First-principles data

## NdPt (Pnma), (210) slab, Pt-terminated, with Nd beneath
r2SCAN results
outer atoms move out from slab middle (Pt): -0.21 Å

## NiAs-type chromium(II) telluride, (10-10) slab, Te-terminated, with 2 Cr beneath
r2SCAN results
outer atoms move out from slab middle (Te): 0.00 Å

## AgInO(SO4) (C2/c), (100) slab, O-terminated, with O and AgInOS beneath
r2SCAN results
outer atoms move out from slab middle (O): -0.19 Å

## half-Heusler MgNiSb, (110) slab, MgNiSb-terminated, with MgNiSb beneath
r2SCAN results
outer atoms move out from slab middle (Mg): -0.01 Å
outer atoms move out from slab middle (Ni): -0.16 Å
outer atoms move out from slab middle (Sb): 0.02 Å